[LAK on r2SCAN geometries] InGaZnO4 (amorphous, low density, 5.53 g/cm³), H atom (of a hydroxyl; nearest O at 1.033 and 1.51 Å; its O has Ga at 1.86 Å (which has 4 O), Ga at 1.90 Å (4 O)) at interstitial H (charge +1; as a hydroxyl; nearest metals Ga at 2.3 Å, Ga at 2.3 Å, Zn at 2.5 Å, In at 2.9 Å and In at 3.0 Å) (remark: such values missed their lab check, which had only other elements; a learned potential made the glass; includes a lasting rearrangement of the glass): electric quadrupole coupling constant C_Q of the ²H nucleus = 0.121 MHz, ηQ = 0.30